Simulation summary

Formula & Case & Functional & Remark & Result \\
\hline
gas-phase reaction P(NEtMe)3 + NH3 → P(NH2)(NEtMe)2 + HNEtMe & - & ωB97M-V//PBE0-D3(BJ) & not checked against measurements & ΔH_298K for the reaction 8.8 kJ mol⁻¹; reaction Gibbs free energy at 298 K and 1 bar -1 kJ mol⁻¹; reaction Gibbs free energy at 500 K and 1 bar -10 kJ mol⁻¹; reaction Gibbs free energy at 700 K and 1 bar -19 kJ mol⁻¹ \\
BuPO3H2 adsorbed on hydroxylated anatase TiO2(001), with 4.7 terminal OH per nm² & molecular adsorbate, areal density 0.78 nm⁻² & RPBE-D3//r2SCAN+rVV10 & not checked against measurements; the real surface's reconstruction is left out & ΔE$_{ads}$ (negative means binding) -1.41 eV \\